DFT results

[ωB97M-V without VV10//ωB97X-D3(BJ)] gaseous In(EtCp)Me2, name: (ethylcyclopentadienyl)dimethylindium (remark: not checked against measurements): static isotropic electronic polarizability α_iso = 21.4 Å3
[ωB97M-V without VV10//ωB97X-D3(BJ)] gaseous NCl2, name: nitrogen dichloride (remark: not checked against measurements): static isotropic electronic polarizability α_iso = 6.10 Å3
[ωB97M-V without VV10//ωB97X-D3(BJ)] gaseous AlCl2(AsH3), name: (arsine)dichloroaluminium (remark: not checked against measurements): static isotropic electronic polarizability α_iso = 14.8 Å3
[ωB97M-V without VV10//ωB97X-D3(BJ)] gaseous TaF5(PMe3), name: pentafluoro(trimethylphosphine)tantalum (remark: not checked against measurements): static isotropic electronic polarizability α_iso = 15.4 Å3
[ωB97M-V without VV10//ωB97X-D3(BJ)] gaseous SnF4(thf), name: tetrafluoro(tetrahydrofuran)tin (remark: not checked against measurements): static isotropic electronic polarizability α_iso = 12.4 Å3
[ωB97M-V without VV10//ωB97X-D3(BJ)] gaseous Ti(vinyl)Cl3, name: trichloro(vinyl)titanium (remark: not checked against measurements): static isotropic electronic polarizability α_iso = 15.8 Å3
[ωB97M-V without VV10//ωB97X-D3(BJ)] gaseous Te(OMe)2, name: dimethoxotellurium (remark: not checked against measurements): static isotropic electronic polarizability α_iso = 11.1 Å3
[ωB97M-V without VV10//ωB97X-D3(BJ)] gaseous GeHI, name: iodogermylene (remark: not checked against measurements): static isotropic electronic polarizability α_iso = 10.6 Å3